compound & space group & system & method & result & measured \\
\hline
MoBi6O12 & R-3, rhombohedral & - & DD-r2SCANH & theoretical maximum gap around the Fermi energy 3.171 eV; theoretical energy gap between occupied and unoccupied states 3.171 eV & - \\
ordered W0.75Mo0.25Se1.75Te0.25 & Pm, monoclinic & Cl substituting for Se (site 5 of 7), 1/28 substitution & HSE06+D3(BJ) & theoretical maximum gap around the Fermi energy 1.112 eV; theoretical energy gap between occupied and unoccupied states 0.000 eV & - \\
wurtz-stannite GaCd2AgS4 & - & - & RS-DDH & theoretical maximum gap around the Fermi energy 2.399 eV; theoretical energy gap between occupied and unoccupied states 2.399 eV & optical gap 2.15 eV (orthorhombic, 300 K) \\
Al2InAs3 & Cmc2_1, orthorhombic & neutral Al antisite on the As site (next to 2 Al and 2 In), 36 atoms/cell & r2SCAN & theoretical maximum gap around the Fermi energy 0.938 eV; theoretical energy gap between occupied and unoccupied states 0.000 eV & - \\
CuUBa2O6 & I4/m, tetragonal & - & HSE06 & theoretical maximum gap around the Fermi energy 3.186 eV; theoretical energy gap between occupied and unoccupied states 3.186 eV; largest atomic spin magnetic moment 0.725 μ_B & - \\
tin disulfide (SnS2) & R-3m, rhombohedral & Be substituting for Sn (site 2 of 2), 1/12 substitution & rVV10 & theoretical maximum gap around the Fermi energy 0.768 eV; theoretical energy gap between occupied and unoccupied states 0.768 eV & undoped SnS2 (hexagonal, P-3m1): band gap 2.3 eV \\
Li5HF4 & R-3m, rhombohedral & Cl substituting for F (site 1 of 2), 1/16 substitution & AM05 & theoretical maximum gap around the Fermi energy 4.856 eV; theoretical energy gap between occupied and unoccupied states 4.856 eV & - \\
MoBa3O6 & P2_1/c, monoclinic & Sr substituting for Ba (6-fold site), 1/12 substitution & HSE06 & theoretical maximum gap around the Fermi energy 3.507 eV; theoretical energy gap between occupied and unoccupied states 3.507 eV & - \\